Relaxed structures from a DFT study of interstitial O near the interface of amorphous HfO2 on amorphous Al2O3

They can include metastable forms and reference structures, such as a clean host or a free molecule. Learned potentials proposed many of the starting structures, and made any amorphous part.

A periodic cell (Al52Hf40O159, charge +2), relaxed in r2SCAN:
251
Lattice="11 0 0 0 11 0 0 0 23.3476" pbc="T T T"
O 0.756 4.506 0.122
Al 3.279 7.127 0.059
Hf 0.065 6.543 0.154
Hf 4.745 2.322 0.415
Hf 1.173 9.439 0.351
O 9.678 3.084 0.478
O 3.783 5.426 0.509
O 2.4 0.137 0.628
O 7.037 7.285 0.556
Hf 8.203 1.803 0.765
Hf 4.499 10.042 1.014
O 1.723 7.488 1.136
O 10.1 8.277 1.091
Hf 8.06 8.959 1.098
O 7.579 5.027 1.44
O 4.295 7.795 1.516
O 8.608 10.945 1.467
Hf 5.531 5.788 1.632
O 0.967 1.949 1.673
O 6.306 9.834 1.781
O 5.194 3.755 1.928
O 4.444 1.204 2.019
O 10.249 5.79 2.033
Hf 0.041 3.784 2.079
O 1.071 9.505 2.439
O 7.032 1.73 2.51
Hf 2.43 0.88 2.759
O 3.504 10.07 2.784
O 1.595 4.361 3.019
Hf 2.761 8.199 3.012
Hf 10.604 7.999 3.078
O 8.429 8.931 3.145
Hf 8.361 5.234 3.266
O 4.05 5.902 3.297
O 6.619 6.452 3.36
Hf 7.377 10.891 3.384
O 9.521 3.489 3.473
Hf 5.398 2.638 3.632
O 1.256 6.983 3.688
O 3.466 2.059 4.108
O 4.362 4.769 4.217
O 9.353 6.844 4.237
O 7.033 3.9 4.254
O 9.059 0.515 4.365
O 1.276 0.822 4.407
Hf 2.313 5.309 4.569
O 6.28 9.668 4.639
Hf 7.38 7.87 4.707
O 6.618 1.336 4.929
O 3.225 8.373 4.915
O 10.782 9.01 4.872
Hf 8.455 2.455 5
Hf 10.753 10.965 5.421
O 1.785 3.607 5.543
Hf 5.63 5.54 5.834
O 7.631 5.998 5.779
O 5.69 7.576 5.891
Hf 4.601 9.328 5.941
O 4.133 0.36 5.98
Hf 2.477 1.639 6.005
O 5.253 3.222 5.981
O 10.246 1.993 6.136
O 1.239 6.14 6.127
O 10.023 5.127 6.192
Hf 10.42 7.239 6.151
O 8.527 8.626 6.153
O 3.735 5.831 6.573
O 1.376 0.006 6.779
O 8.078 3.179 6.835
O 4.16 2.958 6.948
Hf 5.619 1.294 7.147
Hf 0.622 4.203 7.085
O 9.862 10.594 7.349
O 0.833 8.258 7.355
O 7.674 0.826 7.509
Hf 8.393 5.095 7.52
Hf 7.882 9.825 7.564
O 5.835 10.158 7.566
O 6.259 5.116 7.709
Hf 2.49 7.03 7.701
O 1.617 2.449 7.788
O 3.657 8.758 7.786
O 9.457 6.988 7.88
Hf 9.389 1.79 8.052
O 10.041 3.78 8.403
Hf 0.609 9.995 8.393
O 1.46 5.403 8.462
O 3.877 0.842 8.563
O 5.92 2.421 8.871
Hf 4.89 4.204 8.875
O 10.936 0.847 9.335
O 4.093 6.021 9.421
O 8.366 9.261 9.357
Hf 4.263 9.966 9.367
Hf 2.24 1.72 9.591
O 8.405 5.475 9.573
O 3.131 3.611 9.698
O 2.131 10.416 9.711
O 2.144 7.399 9.938
Hf 9.44 7.356 9.89
O 10.951 8.766 9.941
O 8.79 2.203 9.972
O 5.769 8.491 9.992
O 5.889 10.966 10.308
Hf 2.072 5.344 10.379
O 0.753 3.788 10.532
Hf 9.575 4.033 10.524
Hf 5.697 1.872 10.848
O 5.647 4.019 10.802
O 10.608 6.077 10.988
Hf 4.545 7.226 10.97
Hf 7.239 9.613 11.056
O 3.79 1.532 11.186
O 3.632 9.045 11.22
Hf 10.173 0.839 11.287
Hf 1.516 8.942 11.377
O 1.323 1.458 11.525
O 8.384 7.891 11.499
O 8.221 0.294 11.755
O 3.2 5.998 12.03
O 6.164 6.518 12.039
O 10.173 2.678 12.104
O 8.27 4.439 12.06
Al 6.544 4.775 12.09
O 10.975 10.149 12.111
Al 0.881 3.164 12.201
Al 2.784 1.22 12.674
O 6.483 2.112 12.695
Al 10.764 6.289 12.77
O 1.12 7.486 12.835
Al 7.509 7.349 12.996
O 6.823 9.106 12.992
O 0.679 4.783 13.056
O 2.136 10.475 13.185
Al 8.127 1.344 13.34
O 2.254 2.897 13.333
O 4.274 0.645 13.603
O 9.092 6.344 13.553
O 9.818 0.732 13.68
Al 2.749 6.631 13.654
O 6.599 4.613 13.867
Al 0.345 10.69 13.881
Al 8.391 4.549 13.991
O 3.571 8.212 13.97
Al 5.628 1.565 14.188
Al 3.591 10.035 14.239
O 8.64 2.815 14.302
O 7.02 0.489 14.522
O 4.378 5.885 14.488
Al 1.541 4.083 14.657
O 6.772 7.306 14.742
Al 6.841 9.726 14.666
O 0.864 1.208 14.891
Al 10.223 2.115 14.92
Al 4.916 7.549 15.027
Al 5.393 4.629 15.133
O 1.948 5.839 15.067
O 10.843 9.628 15.199
O 10.845 3.818 15.313
O 5.188 9.505 15.294
O 5.227 2.824 15.377
O 8.239 9.177 15.603
O 8.441 5.201 15.794
O 3.081 10.816 15.754
Al 8.226 7.303 15.894
Al 2.205 1.346 16.03
O 2.421 3.202 15.974
O 10.003 7.07 16.2
O 9.639 1.195 16.319
Al 9.342 10.396 16.345
Al 10.266 5.181 16.422
Al 0.086 8.442 16.486
O 4.34 7.348 16.694
Al 2.292 6.246 16.808
O 5.872 4.892 16.883
Al 4.374 10.312 16.975
Al 5.522 2.411 17.143
O 1.655 7.912 17.137
O 5.314 0.742 17.284
Al 7.658 4.653 17.325
O 0.75 5.483 17.343
O 7.266 2.845 17.361
O 7.385 7.167 17.491
Al 8.505 1.621 17.564
O 10.368 9.671 17.618
O 8.039 10.933 17.639
O 2.509 1.548 17.738
Al 2.563 3.387 17.767
Al 5.646 7.636 17.823
O 9.612 4.371 17.929
O 3.22 5.185 17.907
O 5.552 9.352 18.023
O 3.001 10.068 18.187
O 4.429 3.17 18.415
Al 4.934 4.99 18.452
Al 2.167 8.65 18.666
Al 6.905 10.21 18.734
O 1.208 3.529 18.948
Al 0.188 5.014 19.01
O 9.142 2.031 19.128
O 7.641 5.114 19.073
Al 2.711 0.496 19.236
O 5.379 6.595 19.204
Al 10.725 10.365 19.208
Al 8.01 6.942 19.285
O 0.88 0.624 19.541
O 9.722 6.899 19.529
Al 8.846 3.819 19.567
O 7.593 8.779 19.57
O 0.727 8.987 19.647
O 1.127 6.244 19.939
O 3.09 7.904 19.946
O 6.724 0.404 20.111
Al 1.033 2.287 20.19
O 2.784 1.97 20.289
O 5.395 4.433 20.266
Al 4.008 3.195 20.357
Al 0.035 7.567 20.415
O 9.473 10.738 20.369
Al 8.292 1.259 20.526
O 10.299 4.206 20.52
O 3.791 10.617 20.557
Al 2.697 6.295 20.753
O 7.882 3.046 20.876
Al 5.697 6.084 21.004
O 3.022 4.521 21.105
O 7.309 6.896 21.145
Al 3.989 8.873 21.175
Al 5.292 0.296 21.262
Al 7.242 8.669 21.284
O 5.093 2.238 21.409
Al 6.406 3.483 21.623
O 5.671 9.365 21.607
O 4.334 6.987 21.755
O 0.505 2.392 21.904
O 0.123 8.116 22.132
Al 9.584 10.582 22.112
O 8.522 0.973 22.292
Al 10.389 3.846 22.309
O 1.954 6.322 22.393
O 8.427 9.274 22.443
O 6.288 5.075 22.482
O 9.466 5.547 22.657
O 3.123 8.954 22.846
Al 2.526 4.541 22.875
O 0.101 10.939 22.918
O 5.136 0.409 23.047
Al 7.778 5.846 23.113
O 2.845 2.781 23.249
Al 1.348 1.521 23.286
O 6.673 2.7 23.256

A periodic cell (Al52Hf40O159, charge +1, net moment 1 μB), relaxed in r2SCAN:
251
Lattice="11 0 0 0 11 0 0 0 23.3476" pbc="T T T"
Al 3.316 7.123 0.001
O 0.748 4.49 0.13
Hf 0.064 6.526 0.193
Hf 1.17 9.458 0.323
O 2.395 0.142 0.52
Hf 4.673 2.299 0.455
O 9.656 3.083 0.514
O 3.761 5.41 0.515
O 7.138 7.236 0.636
Hf 8.155 1.851 0.824
Hf 4.518 9.964 0.91
O 10.094 8.234 1.101
Hf 8.096 8.91 1.059
O 1.735 7.557 1.172
O 4.428 7.784 1.306
O 8.585 10.98 1.469
O 7.496 4.957 1.607
O 0.955 1.914 1.656
O 6.321 9.789 1.725
Hf 5.361 5.794 1.836
O 4.392 1.144 2.007
O 5.057 3.745 1.999
O 10.266 5.717 2.04
Hf 0.072 3.767 2.133
O 0.916 9.758 2.356
O 3.465 9.909 2.593
Hf 2.29 0.647 2.694
O 7.046 1.748 2.677
O 1.676 4.356 2.995
Hf 2.937 7.973 3.025
Hf 10.729 8.101 3.079
O 8.44 8.975 3.126
O 3.939 6.252 3.324
Hf 7.367 10.835 3.284
Hf 8.401 5.227 3.373
O 9.528 3.465 3.522
O 6.572 6.442 3.512
Hf 5.22 2.598 3.688
O 1.292 7.028 3.71
O 3.379 1.766 4.09
O 9.418 6.912 4.193
O 7.063 3.955 4.349
O 1.121 0.78 4.362
O 8.86 0.49 4.511
Hf 2.537 5.182 4.566
O 4.455 4.196 4.662
Hf 7.459 7.936 4.71
O 6.315 9.752 4.66
O 3.197 8.585 4.898
O 10.798 9.025 4.888
Hf 8.348 2.467 5.048
O 6.355 1.626 5.271
Hf 10.652 10.961 5.433
O 1.798 3.501 5.526
Hf 5.679 5.599 5.592
O 7.74 6.038 5.734
Hf 2.397 1.511 5.931
O 5.79 7.633 5.888
Hf 4.612 9.309 5.975
O 4.095 0.287 6.111
O 1.293 6.059 6.077
Hf 10.484 7.178 6.102
O 10.219 1.982 6.151
O 10.06 5.072 6.155
O 8.59 8.623 6.183
O 3.783 6.072 6.336
O 4.129 2.684 6.718
O 1.315 10.941 6.748
O 8.101 3.165 6.909
Hf 0.676 4.162 7.06
Hf 5.655 1.184 7.243
O 0.865 8.221 7.334
O 3.798 3.784 7.363
O 9.856 10.581 7.398
O 6.248 5.037 7.485
Hf 8.418 5.094 7.467
O 7.695 0.802 7.588
Hf 2.516 7.024 7.613
Hf 7.906 9.803 7.582
O 5.858 10.118 7.647
O 1.587 2.375 7.821
O 3.661 8.754 7.821
O 9.543 6.929 7.87
Hf 9.421 1.793 8.074
O 10.092 3.798 8.421
O 1.583 5.378 8.424
Hf 0.615 9.971 8.39
O 3.912 0.851 8.677
O 5.897 2.466 8.862
Hf 5.108 4.355 8.988
O 10.903 0.801 9.368
O 4.182 6.097 9.435
O 8.356 9.201 9.365
Hf 4.254 9.956 9.405
O 8.333 5.452 9.538
Hf 2.28 1.771 9.621
O 2.117 10.407 9.718
O 3.274 3.631 9.777
Hf 9.427 7.335 9.873
O 10.954 8.719 9.931
O 8.79 2.229 9.989
O 2.188 7.387 10.008
O 5.762 8.5 10.061
O 5.911 10.974 10.331
Hf 2.159 5.317 10.35
O 0.821 3.793 10.53
Hf 9.572 4.048 10.523
Hf 5.663 1.876 10.851
O 5.727 4.009 10.902
O 10.551 6.053 10.995
Hf 4.517 7.27 11.046
Hf 7.255 9.613 11.074
Hf 10.181 0.851 11.297
O 3.785 1.527 11.254
O 3.621 9.091 11.271
Hf 1.504 8.936 11.377
O 1.323 1.462 11.545
O 8.391 7.882 11.511
O 8.24 0.288 11.766
O 10.188 2.706 12.096
O 8.297 4.474 12.098
O 3.215 5.958 12.054
O 6.161 6.533 12.091
O 10.964 10.143 12.115
Al 0.895 3.183 12.208
Al 6.575 4.806 12.165
Al 2.763 1.216 12.715
O 6.476 2.072 12.702
Al 10.752 6.287 12.769
O 1.115 7.475 12.839
Al 7.525 7.365 13.015
O 6.839 9.116 13.01
O 0.669 4.789 13.078
O 2.119 10.468 13.218
Al 8.119 1.333 13.35
O 2.248 2.905 13.358
O 4.259 0.634 13.637
O 9.095 6.368 13.59
O 9.819 0.74 13.691
Al 2.73 6.613 13.657
O 6.614 4.594 13.921
Al 0.334 10.684 13.89
Al 8.412 4.551 14.027
O 3.578 8.192 13.951
Al 5.624 1.55 14.196
O 8.638 2.808 14.308
Al 3.583 10.024 14.255
O 7.018 0.481 14.549
O 4.376 5.859 14.498
Al 1.525 4.093 14.674
Al 6.83 9.718 14.688
O 6.764 7.317 14.757
O 0.864 1.21 14.893
Al 10.224 2.12 14.926
Al 4.906 7.527 15.024
O 1.942 5.845 15.083
Al 5.379 4.603 15.16
O 10.826 9.638 15.218
O 10.827 3.829 15.326
O 5.17 9.496 15.302
O 5.215 2.791 15.407
O 8.23 9.183 15.627
O 8.437 5.206 15.816
O 3.075 10.818 15.771
Al 8.214 7.311 15.911
Al 2.196 1.351 16.038
O 2.402 3.206 15.986
O 9.985 7.08 16.228
O 9.661 1.217 16.34
Al 10.257 5.194 16.447
Al 9.325 10.419 16.364
Al 0.059 8.456 16.51
O 4.29 7.34 16.681
Al 2.294 6.262 16.823
O 5.855 4.896 16.894
Al 4.34 10.303 17.001
Al 5.516 2.383 17.177
O 1.627 7.922 17.151
Al 7.639 4.664 17.341
O 5.324 0.707 17.368
O 7.253 2.853 17.364
O 0.744 5.494 17.355
O 7.351 7.173 17.491
Al 8.521 1.661 17.575
O 10.345 9.691 17.64
O 8.018 10.984 17.614
O 2.508 1.554 17.743
Al 2.544 3.393 17.779
Al 5.603 7.618 17.816
O 9.599 4.385 17.948
O 3.204 5.173 17.913
O 5.51 9.331 18.025
O 2.956 10.074 18.193
O 4.421 3.161 18.424
Al 4.917 4.977 18.469
Al 2.12 8.662 18.683
Al 6.841 10.28 18.683
O 1.175 3.53 18.947
Al 0.17 5.028 19.024
O 9.125 2.069 19.149
O 7.619 5.133 19.078
Al 2.692 0.507 19.244
O 5.323 6.585 19.183
Al 10.69 10.379 19.238
Al 7.997 6.994 19.274
O 0.861 0.633 19.537
O 9.714 6.914 19.506
O 7.62 8.885 19.504
Al 8.821 3.856 19.6
O 0.69 8.998 19.676
O 1.117 6.256 19.948
O 3.067 7.914 19.934
O 6.701 0.442 20.101
Al 1.005 2.294 20.194
O 2.757 1.982 20.294
O 5.366 4.441 20.282
Al 3.986 3.204 20.381
Al 0.009 7.563 20.436
O 9.452 10.802 20.397
Al 8.262 1.294 20.544
O 10.277 4.246 20.546
O 3.789 10.638 20.532
Al 2.694 6.3 20.758
O 7.857 3.065 20.899
Al 5.732 6.096 20.991
O 7.264 6.995 21.009
O 2.982 4.522 21.105
Al 3.98 8.886 21.137
Al 7.238 8.737 21.212
Al 5.278 0.329 21.257
O 5.079 2.252 21.419
O 5.653 9.38 21.592
Al 6.385 3.499 21.661
O 4.323 6.96 21.714
O 0.457 2.395 21.896
O 0.097 8.083 22.148
Al 9.535 10.645 22.14
O 8.463 1.022 22.328
Al 10.363 3.853 22.339
O 6.388 5.108 22.435
O 1.945 6.327 22.412
O 8.401 9.309 22.421
O 9.439 5.525 22.726
O 3.102 8.942 22.774
Al 2.503 4.54 22.879
O 0.07 10.948 22.9
O 5.153 0.423 23.032
O 2.807 2.778 23.219
Al 1.323 1.529 23.265
O 6.609 2.738 23.327
Al 7.785 5.713 23.345

A periodic cell (Al52Hf40O159, charge +1, net moment 1 μB), relaxed in r2SCAN:
251
Lattice="11 0 0 0 11 0 0 0 23.3476" pbc="T T T"
O 0.709 4.465 0.104
Hf 0.044 6.508 0.195
Hf 1.141 9.414 0.307
O 2.342 0.099 0.506
Hf 4.628 2.441 0.53
O 9.622 3.064 0.487
O 3.74 5.332 0.464
O 7.144 7.243 0.649
Hf 8.1 1.817 0.779
Hf 4.586 9.824 0.771
O 10.13 8.27 1.12
Hf 8.089 8.94 1.105
O 1.738 7.501 1.157
O 4.442 7.744 1.195
O 8.586 10.977 1.489
O 0.905 1.853 1.641
O 7.559 4.942 1.568
O 6.321 9.795 1.728
Hf 5.376 5.845 1.829
O 5.159 3.835 2.027
O 10.256 5.708 2.043
O 4.03 1.551 2.15
Hf 0.019 3.705 2.057
O 6.835 1.663 2.444
O 1.04 9.672 2.418
O 3.593 9.946 2.48
Hf 2.29 0.589 2.647
O 1.664 4.277 2.898
Hf 2.855 8.081 3.008
Hf 10.634 8.083 3.114
O 3.823 6.356 3.204
O 8.439 8.935 3.163
Hf 8.398 5.219 3.345
O 6.596 6.399 3.444
Hf 7.35 10.885 3.373
O 9.532 3.438 3.489
Hf 5.377 2.671 3.748
O 1.229 7.032 3.774
O 9.414 6.883 4.232
O 9.084 0.482 4.335
O 7.078 3.856 4.332
O 1.276 0.845 4.392
O 3.75 1.526 4.423
Hf 2.518 5.159 4.379
O 4.397 4.362 4.515
O 6.265 9.617 4.615
Hf 7.43 7.848 4.727
O 6.702 1.305 4.908
O 3.204 8.677 4.871
O 10.815 9.013 4.944
Hf 8.491 2.408 5.021
Hf 10.769 10.983 5.411
O 1.866 3.497 5.487
O 7.749 5.923 5.698
Hf 5.744 5.376 5.79
O 5.641 7.427 5.815
Hf 4.692 9.235 5.962
O 4.165 0.311 6.115
Hf 2.468 1.58 6.062
O 10.322 1.94 6.125
O 10.272 5.146 6.127
O 1.627 6.069 6.129
Hf 10.789 7.18 6.099
O 8.445 8.658 6.194
O 5.443 3.031 6.261
O 8.255 3.208 6.832
O 1.414 10.965 6.781
O 4.188 2.871 7.031
O 4.058 5.547 7.038
Hf 0.813 4.208 7.071
Hf 5.654 1.246 7.348
O 1.063 8.202 7.384
O 9.934 10.583 7.38
Hf 8.577 5.136 7.467
O 7.745 0.875 7.576
Hf 7.956 9.865 7.602
O 5.91 10.121 7.611
O 6.51 5.106 7.722
O 1.675 2.439 7.828
Hf 2.716 6.937 7.842
O 9.675 7.005 7.803
O 3.79 8.698 7.853
Hf 9.497 1.822 8.048
O 10.184 3.808 8.384
Hf 0.685 9.946 8.386
O 1.502 5.421 8.534
O 3.947 0.819 8.662
Hf 4.915 4.306 8.683
O 5.963 2.497 8.915
O 0.032 0.843 9.353
O 8.415 9.22 9.378
Hf 4.319 9.943 9.445
O 8.529 5.509 9.528
O 4.142 6.03 9.519
Hf 2.247 1.733 9.661
O 3.22 3.599 9.707
O 2.176 10.39 9.73
Hf 9.502 7.35 9.856
O 0.027 8.735 9.937
O 8.909 2.221 9.967
O 2.252 7.385 10.037
O 5.795 8.498 10.076
O 5.935 0.012 10.345
Hf 2.165 5.28 10.432
Hf 9.637 4.058 10.521
O 0.84 3.726 10.558
Hf 5.615 1.963 10.843
O 5.648 4.062 10.81
O 10.654 6.058 10.998
Hf 4.553 7.24 11.07
Hf 7.289 9.624 11.066
O 3.739 1.525 11.236
Hf 10.21 0.856 11.284
O 3.667 9.08 11.303
Hf 1.546 8.944 11.406
O 8.449 7.884 11.499
O 1.312 1.43 11.595
O 8.275 0.299 11.753
O 8.292 4.454 12.042
O 10.19 2.697 12.13
Al 6.561 4.784 12.08
O 3.231 5.962 12.094
O 6.201 6.532 12.081
O 10.983 10.137 12.117
Al 0.896 3.152 12.248
Al 2.771 1.201 12.73
O 6.487 2.094 12.672
Al 10.786 6.286 12.773
O 1.139 7.482 12.866
Al 7.564 7.354 12.993
O 6.883 9.109 12.999
O 0.707 4.783 13.072
O 2.135 10.456 13.231
Al 8.136 1.341 13.322
O 2.268 2.892 13.374
O 4.282 0.631 13.615
O 9.118 6.33 13.562
O 9.822 0.733 13.696
Al 2.745 6.622 13.683
O 6.602 4.582 13.863
Al 0.332 10.679 13.891
Al 8.395 4.546 13.989
O 3.594 8.195 13.966
Al 5.642 1.558 14.167
O 8.635 2.81 14.3
Al 3.611 10.022 14.253
O 7.028 0.487 14.519
O 4.387 5.86 14.507
Al 1.537 4.094 14.681
O 6.781 7.309 14.744
Al 6.845 9.723 14.669
O 0.864 1.205 14.898
Al 10.218 2.115 14.924
Al 4.926 7.524 15.027
Al 5.399 4.597 15.137
O 1.949 5.842 15.092
O 10.824 9.634 15.218
O 10.833 3.823 15.317
O 5.191 9.501 15.295
O 5.23 2.778 15.401
O 8.225 9.19 15.634
O 8.423 5.199 15.802
O 3.105 10.841 15.761
Al 8.199 7.32 15.923
Al 2.197 1.355 16.035
O 2.412 3.205 15.988
O 9.971 7.075 16.218
O 9.647 1.213 16.341
Al 10.244 5.19 16.429
Al 9.311 10.418 16.378
Al 0.046 8.449 16.503
O 4.282 7.336 16.677
Al 2.292 6.262 16.826
O 5.851 4.892 16.882
Al 4.331 10.317 17.006
O 1.613 7.918 17.145
Al 5.518 2.38 17.175
Al 7.634 4.669 17.337
O 0.736 5.483 17.338
O 5.344 0.7 17.427
O 7.25 2.854 17.37
O 7.332 7.195 17.495
Al 8.513 1.657 17.581
O 10.334 9.678 17.639
O 8.005 10.982 17.644
O 2.516 1.548 17.738
Al 2.549 3.388 17.776
Al 5.583 7.628 17.817
O 9.589 4.391 17.942
O 3.194 5.177 17.928
O 5.468 9.333 18.019
O 2.936 10.075 18.187
O 4.414 3.162 18.411
Al 4.915 4.98 18.462
Al 2.096 8.662 18.674
Al 6.764 10.326 18.688
O 1.167 3.507 18.929
Al 0.171 4.997 19
O 7.605 5.145 19.076
Al 2.681 0.498 19.24
O 9.113 2.07 19.154
O 5.325 6.586 19.18
Al 10.673 10.367 19.236
Al 7.935 7.026 19.297
O 0.847 0.622 19.519
O 9.643 7.001 19.528
O 7.481 8.908 19.55
Al 8.802 3.862 19.595
O 0.683 9 19.687
O 1.073 6.262 19.915
O 3.054 7.902 19.905
O 6.651 0.437 20.154
Al 0.988 2.276 20.182
O 2.743 1.966 20.288
O 5.346 4.441 20.273
Al 3.967 3.2 20.36
Al 10.975 7.567 20.435
O 9.425 10.784 20.383
Al 8.234 1.285 20.536
O 10.266 4.253 20.524
O 3.8 10.624 20.54
Al 2.657 6.287 20.721
O 7.847 3.068 20.897
Al 5.702 6.089 20.992
O 7.218 7.009 21.041
O 2.94 4.509 21.053
Al 3.941 8.87 21.134
Al 5.224 0.394 21.333
Al 7.166 8.751 21.27
O 5.054 2.262 21.399
Al 6.365 3.502 21.649
O 4.281 6.942 21.688
O 5.583 9.384 21.791
O 0.415 2.37 21.873
Al 9.508 10.617 22.125
O 0.077 8.069 22.154
O 8.426 0.988 22.308
Al 10.326 3.84 22.311
O 6.364 5.113 22.429
O 1.9 6.288 22.378
O 8.377 9.295 22.441
O 9.427 5.525 22.703
O 3.017 8.891 22.728
Al 2.459 4.508 22.83
O 0.041 10.912 22.887
O 5.063 0.511 23.139
Al 1.295 1.492 23.24
O 2.761 2.754 23.169
O 6.579 2.748 23.286
Al 7.772 5.727 23.318
Al 3.272 7.054 23.325
